DFT results

SrSi₂ (P4₃32, No. 212); WC (remark: without LO-TO splitting); highest zone-center phonon frequency 425 cm⁻¹
PuCl₃ (P6₃/mmc, No. 194); SevenNet-l3i5 (machine-learned potential) (remark: without LO-TO splitting); highest zone-center phonon frequency 275 cm⁻¹